DFT results

Calculations on Nb2IrCu (space group Pmm2) (at the lattice parameters of Mo2IrCu) with r2SCAN+D3(BJ)-ATM yield a density of states within about 0.2 eV of the Fermi energy of 0.718 states/eV per atom and an average band velocity magnitude at E_F of 3.892 10⁵ m/s. With DFT (LDA), we obtain for Pd (space group Fm-3m) (at 10 GPa) a density of states within about 0.2 eV of the Fermi energy of 1.998 states/eV per atom and an average band velocity magnitude at E_F of 3.152 10⁵ m/s. Calculations on ordered W0.5Mo0.5 (space group P21/m) (at the lattice parameters of TiMo) with DFT (r2SCAN) yield a density of states within about 0.2 eV of the Fermi energy of 0.484 states/eV per atom, an average band velocity magnitude at E_F of 7.532 10⁵ m/s, an unscreened plasma energy averaged over polarisation directions of 7.776 eV and a ρ × λ (directional average) of 7.596 10⁻¹⁶ Ω m². Calculations on BaRh2P2 (space group I4/mmm) with vdW-DF-cx yield a density of states within about 0.2 eV of the Fermi energy of 0.665 states/eV per atom. With DFT-PBEsol, we obtain for hcp Y (space group P63/mmc) a density of states within about 0.2 eV of the Fermi energy of 1.939 states/eV per atom, an average band velocity magnitude at E_F of 2.657 10⁵ m/s, an isotropic shear modulus μ (Hill approximation) of 26.77 GPa, an E_Hill of 66.33 GPa, a C11 of 76.91 GPa and a C12 of 23.57 GPa. In experiments on it, the shear modulus is 25.6 GPa (hexagonal), the Young's modulus is 63.5 GPa (hcp, 298 K), the C11 is 77.9 GPa and the C12 is 29.2 GPa (α, single crystal). With DFT (r2SCAN), we obtain for AlB2-type YB2 (+1.5% (10-10) biaxial strain) a density of states within about 0.2 eV of the Fermi energy of 0.296 states/eV per atom, an average band velocity magnitude at E_F of 6.442 10⁵ m/s, an E(ε) − E(0) of 6.922 meV atom⁻¹ and a mean in-plane stress σ_∥ (positive = tensile) of 5.913 GPa. With DFT-PBE, we obtain for Nb (space group Im-3m) a density of states within about 0.2 eV of the Fermi energy of 1.536 states/eV per atom and an average band velocity magnitude at E_F of 5.534 10⁵ m/s. Calculations on A15 V3Sb with DFT (LDA) (remark: doubtful) yield a density of states within about 0.2 eV of the Fermi energy of 0.579 states/eV per atom. With DFT-PBEsol, we obtain for RuAgRh2 (space group P3m1) (at the lattice parameters of RuAgCu2) a density of states within about 0.2 eV of the Fermi energy of 1.234 states/eV per atom, an average band velocity magnitude at E_F of 3.284 10⁵ m/s, an unscreened plasma energy averaged over polarisation directions of 6.301 eV, an in-plane Drude plasma frequency of 6.899 eV, an ω_p ∥ c of 4.891 eV and a ρ × λ (directional average) of 5.958 10⁻¹⁶ Ω m². With revPBE, we obtain for L12 TaCo3 (ε_[001] = +1%, uniaxial) a density of states within about 0.2 eV of the Fermi energy of 0.921 states/eV per atom and an average band velocity magnitude at E_F of 2.609 10⁵ m/s. Calculations on CsCl-type MgRh with DFT (r2SCAN) (remark: doubtful) yield a density of states within about 0.2 eV of the Fermi energy of 0.500 states/eV per atom and an average band velocity magnitude at E_F of 7.142 10⁵ m/s. With DFT-PBE, we obtain for NiCu3 (space group P4/mmm) a density of states within about 0.2 eV of the Fermi energy of 0.548 states/eV per atom and an average band velocity magnitude at E_F of 5.111 10⁵ m/s.